Computed values

Compound & Space group & System & experiment & Functional & Electron affinity [eV] \\
\hline
In2O3 & Pbca & (001) surface, ending in O over In and O, from the bulk band edges & In2O3 (Ia-3): electron affinity 4.45 eV & r2SCAN & 4.70 \\
calcite-type VBO3 & R-3c & (10-11) surface, ending in half a plane of BO over O, from the bulk band edges & - & r²SCAN+U & 4.97 \\
Y2Au5F21 & P2/c & (10-2) surface, ending in F over F and F, from the bulk band edges & - & r2SCAN & 6.92 \\
MgZnO2 & I-42d & (101) surface, ending in half a plane of O over Mg, O and Zn, from the bulk band edges & - & r2SCAN & 3.62 \\
2H-VS2 (0001) & P63/mmc & terminated by S over V, from the bulk band edges & - & HSE06 & 5.75 \\
Sr3Se2S (001) & Immm & terminated by Se over Sr, from the bulk band edges & - & r²SCAN+rVV10 & 2.46 \\
CdZn3Se4 (114) & P-4m2 & terminated by CdZn3Se4 over CdZn3Se4, from the bulk band edges & - & r²SCAN+rVV10 & 4.38 \\
BiScO3 & C2/c & (110) surface, ending in half a plane of Sc over O, from the bulk band edges & - & HSE06 & 1.93 \\
La3NbO7 (110) & C2221 & terminated by O over 2 O, from the bulk band edges & - & r2SCAN & 2.35 \\
rocksalt MnTe (111) & Fm-3m & terminated by a half layer of Mn over Te, from the bulk band edges & - & r²SCAN+rVV10 & 4.66 \\
Zn2MnPd2O8 (31-1) & C2/m & terminated by O over O and PdO, from the bulk band edges & - & HSE06 & 5.10 \\
spinel CdFe2O4 (311) & - & terminated by a half layer of Fe over 2 O, from the bulk band edges & - & r²SCAN+U & 3.33 \\
Mn2SiO4 olivine (110) & - & terminated by 2 O over SiO, from the bulk band edges & - & r²SCAN+U & 3.59 \\
AgZnPS4 (010) & Pna21 & terminated by ZnS over S, from the bulk band edges & - & HSE06 & 3.42 \\
Ba2PtHfO6 & Fm-3m & (100) surface, ending in PtHfO4 over Ba2O2, from the bulk band edges & - & HSE06 & 2.98 \\
BaBiO(BO3) & Pnma & (100) surface plane, terminated by BiO3B over O, from the bulk band edges & - & HSE06 & 2.22 \\
BaCr(PO4)2 (100) & C2/m & terminated by O over O, from the bulk band edges & - & HSE06 & 6.41 \\
Bi2Sn3Te6 (0001) & R-3m & terminated by Te over Bi, from the bulk band edges & - & HSE06 & 4.18 \\
gray Se (11-20) & - & terminated by 2 Se over Se, from the bulk band edges & Se (P3121): electron affinity 3.7 eV & r²SCAN+rVV10 & 4.10 \\
La3CuSiS7 (11-20) & P63 & terminated by a half layer of Cu2Si2S2 over 2 S, from the bulk band edges & - & r2SCAN & 3.49 \\
Pb4Zr3TiO12 (010) & Pm & terminated by a half layer of O over PbZrO, from the bulk band edges & - & r2SCAN & 3.15 \\
CoAs2O6 (10-11) & P-31m & terminated by a half layer of Co over O, from the bulk band edges & - & HSE06 & 4.81 \\
BeO & P63/m & (0001) surface, ending in BeO over BeO, from the bulk band edges & BeO (P63mc): electron affinity 1.5 eV & HSE06 & 0.21 \\
FePS (001) & P21/c & terminated by P over S, from the bulk band edges & - & r2SCAN & 4.93 \\
Rb2Mo3O9(SeO3) & P63 & (0001) surface plane, terminated by Se over RbO3, from the bulk band edges & - & HSE06 & 2.90 \\
GaMo4Te4Se4 (100) & F-43m & terminated by Te2Se2 over 2 Mo, from the bulk band edges & - & HSE06 & 4.59 \\
BaAgSF & P4/nmm & (102) surface, ending in AgF over BaS, from the bulk band edges & - & r2SCAN & 2.37 \\
Sc2Se2S (010) & C2/m & terminated by ScSe2 over Sc2S2, from the bulk band edges & - & HSE06 & 4.22 \\
CuMg2GaS4 (110) & I-42m & terminated by Mg2S2 over CuGaS2, from the bulk band edges & - & r2SCAN & 3.33 \\
C7H6NNaO3S2 (012) & P212121 & terminated by H over H, H and NaHOS, from the bulk band edges & - & HSE06 & 2.75 \\
Li2BeF4 & R-3 & (10-11) surface, ending in Be over Li, from the bulk band edges & - & r2SCAN & 0.45 \\
Co2FeO4 & Imma & (001) surface, ending in half a plane of Co over Co2O4, from the bulk band edges & - & r²SCAN+U & 3.76 \\